monoclinic GeWO4(100) (#12), against: TiO2; band alignment (HSE06, as a correction to r²SCAN+rVV10); HSE06 conduction band offset at the most stable surface relative to rutile TiO2: 1.47 eV; energy barrier for hole transfer from rutile-phase TiO2 calculated with HSE06: -3.78 eV; limiting carrier injection barrier from rutile TiO2 (HSE06): -3.78 eV
triclinic ReSb5O12(SO4)4 (#2); r²SCAN+rVV10; volumetric mass density: 4.96 g/cm³; decomposition energy (negative if stable): 19 meV per atom; atomization energy per atom: 4.40 eV/atom